Formula & Space group & Case & Functional & Remark & Defect formation enthalpy ΔH_f [eV] \\
\hline
MgZn6O7 & R3m, rhombohedral & neutral vacant zinc site (site 5 of 6), pure-element reservoirs, 42-atom supercell & hybrid DFT (HSE06) & doubtful: it includes the strain energy of another functional's geometry & 7.16 \\